{"compound": "SrZn2InGa", "space_group": "Imm2", "method": "PBEsol", "bulk modulus [GPa]": 56}
{"compound": "CaAg₂Sn", "space_group": "Pmmn", "method": "PBEsol", "bulk modulus [GPa]": 46}
{"compound": "BaSrZrMnO₆", "space_group": "F4̄3m", "method": "HSE06", "remark": "not the ground state", "bulk modulus [GPa]": 179}
{"compound": "Ti₂MoCoIr₂Si₃", "space_group": "Amm2", "method": "PET-OMat-S (machine-learned potential)", "bulk modulus [GPa]": 212}
{"compound": "Mn3FeC4", "space_group": "Pmm2", "method": "r2SCAN", "bulk modulus [GPa]": 143}
{"compound": "HgZn₄S₃Te₂", "space_group": "R3m", "method": "SevenNet-l3i5 (machine-learned potential)", "bulk modulus [GPa]": 52}
{"compound": "Ta₂RhCo", "space_group": "Pmmm", "method": "r2SCAN", "bulk modulus [GPa]": 247}
{"compound": "Zn₃CdSSeTe₂", "space_group": "Amm2", "method": "SevenNet-l3i5 (machine-learned potential)", "bulk modulus [GPa]": 50}
{"compound": "PdNiGe", "space_group": "P6̄2m", "method": "MACE-MPA-0 (machine-learned potential)", "bulk modulus [GPa]": 155}
{"compound": "In₂B₂As₃Sb", "space_group": "Cm", "method": "PBEsol", "bulk modulus [GPa]": 68}
{"compound": "TaRuRhGa", "space_group": "I4̄m2", "method": "PBEsol", "bulk modulus [GPa]": 252}
{"compound": "VMoPt12Pd2", "space_group": "I4/mmm", "method": "MACE-MPA-0 (machine-learned potential)", "bulk modulus [GPa]": 243}